ordered Mg0.8Zn0.2S (space group No. 82), neutral V_S / r2SCAN / M_tot(with vacancy) − M_tot(pristine) 0.00 Bohr magnetons
Li7Ti11O24 (space group C2/m), neutral O vacancy / r2SCAN / M_tot(with vacancy) − M_tot(pristine) 0.72 Bohr magnetons